crystal & symmetry & theory & density [g/cm³] & energy above competing phases [meV/atom] & cohesive energy [eV/atom] \\
\hline
Pb$_4$ZrTiO$_{12}$ & Cmmm, no. 65 & r2SCAN+rVV10 & 8.16 & 54 & 5.02 \\